Computed values

DFT-r2SCAN run on (331) cubic Ta2VRh surface [Fm-3m, no. 225] finished: surface energy σ = 2.9 J/m²
DFT-PBEsol run on (110) tetragonal Zr2MoN2 surface [I4/mmm, no. 139] finished: surface energy σ = 1.7 J/m²
DFT-r2SCAN run on Mn2Co4AlSn [R-3m], (12-38) surface finished: surface energy σ = 2.2 J/m²
r²SCAN+rVV10 run on (-112) triclinic Tb4FeCr3O12 surface [P-1, no. 2] finished: surface energy σ = 1.9 J/m²